Calculated properties

crystal	case	theory	remark	zero-point vibrational energy (ZPVE) [eV]
gaseous ZrCl3⁻	singlet, anion of: zirconium trichloride	ωB97X-D3(BJ)	a ground state's spin is unsure	0.070